First-principles data

## MgSc2MoO6 (R3, #146)
DFT-r2SCAN results
net spin moment: 0.0 Bohr magnetons per atom

## Zr5B4 (Pnma, #62)
DFT-r2SCAN results
net spin moment: 0.0 Bohr magnetons per atom